{"compound": "(2×1) Si(100) with one chlorine atom chemisorbed on each atom of the surface dimers", "system": "etch step (*Si)2(*SiCl)SiCl → the surface without it + SiCl2(g) (SiCl2 leaving, with its neighbour's Cl; doped with As; As in place of a subsurface Si, two bonds from the site), 1.18 nm² cell", "method": "r2SCAN+rVV10", "remark": "a state is metallic, and so sensitive to the k-mesh; the saddle covers only part of the step", "zero-point vibrational energy correction to the barrier [eV]": -0.04}
{"compound": "Ge(111), with one H on each top Ge atom", "system": "etch step (*Ge)2GeF2 + HF(g) + H2O(g) → (*Ge)GeF3 + *GeH + H2O(g) (HF breaking the Ge-Ge back bond, with H2O as the proton's relay; once the site has reacted with 1 HF), 1.25 nm² cell", "method": "r2SCAN+rVV10", "zero-point vibrational energy (ZPVE) correction to the barrier height from the adsorbed state [eV]": -0.10, "ZPE correction to ETS (referenced to the separated reactants) [eV]": 0.07, "ΔZPE for co-adsorption of both molecules prior to reaction [eV]": 0.17, "zero-point correction ΔE_ZPE to the energy of reaction from isolated reactants to isolated products [eV]": 0.01}
{"compound": "α-cristobalite SiO2(101) with a single-silanol surface concentration of 4.9 × 10¹⁴ cm⁻²", "system": "reaction O-WCl5* + H2O → O-WCl4(OH)* + HCl (co-reactant's ligand exchange; following O-H* + WCl6 → O-WCl5* + HCl; the grafted W is bonded to one O of the surface), 1.63 nm² cell", "method": "r2SCAN+rVV10", "ZPE contribution to Ea (from the adsorbed state) [eV]": -0.01, "ΔZPE‡ relative to the separated reactants [eV]": 0.10, "ZPE correction to E_ads (before reaction) [eV]": 0.11, "ΔZPVE from isolated reactants to isolated products [eV]": -0.06}
{"compound": "β-Si3N4(0001) with 6.0 F and 6.0 NH per nm²", "system": "etch step (*N)2SiF2 + FNO(g) → (*N)SiF3 + *N(NO) (FNO breaking the Si-N back bond; once the site has reacted with 1 HF; the site also has a dative bond to *NH2), 1.50 nm² cell", "method": "r2SCAN+rVV10", "zero-point vibrational energy (ZPVE) correction to the barrier height from the adsorbed state [eV]": 0.01, "ZPE correction to ETS (referenced to the separated reactants) [eV]": 0.03, "ZPE correction to E_ads (before reaction) [eV]": 0.02, "ΔZPE_rxn (separated reactants → product) [eV]": 0.05}